Calculated properties

Ba₄Mg₃Cu (space group P4/mmm, #123) by PET-OMAD-S (machine-learned potential) => incompressibility 19 GPa